crystal  symmetry  case  functional  average DOS within approximately ±0.2 eV of the Fermi level [states/eV per atom]  total energy per atom referenced to zero strain [meV/atom]  stress along the uniaxial loading direction (positive for tension) [GPa]
PdNb2S6  C2/m  -1% uniaxial strain along [010]  r²SCAN+D3(BJ)  0.157  1.047  -1.711